Q: What does DFT (r2SCAN) give for Al2PAs(11-20) surface (space group R3m, #160) (d_slab = 5.9 Å)?
A: The conduction band minimum below the vacuum level is 5.12 eV.

Task: estimate the PBE+D3(BJ) result for a neutral Bi vacancy in BiSbTe3 (space group R3m) (35-atom cell, from the pure elements).
Answer: defect formation enthalpy ΔHf 2.20 eV

Task: estimate the DFT (PBEsol) result for Ni2InSb(100) surface (space group Pmn21, #31) (d_slab = 7.6 Å).
Answer: electronic density of states near the Fermi level (within about 0.2 eV) 0.545 states/eV per atom

Q: What does DFT (r2SCAN) give for W2MoSi6(001) surface (space group Immm, #71) (d_slab = 9.7 Å)?
A: The workfunction is 4.98 eV.